First-principles data

Crystal & Space group & Method & VRH shear modulus G [GPa] & Young's modulus (Voigt–Reuss–Hill average) [GPa] & Elastic tensor component C$_{11}$ [GPa] & Elastic tensor component C$_{12}$ [GPa] & Elastic tensor component C$_{13}$ [GPa] & Elastic tensor component C$_{33}$ [GPa] \\
\hline
trigonal Hf$_2$Zr$_2$C & P$\bar{3}$m1 & SevenNet-l3i5 (machine-learned potential) & 40.76 & 107.7 & 165.3 & 73.92 & 68.57 & 151.7 \\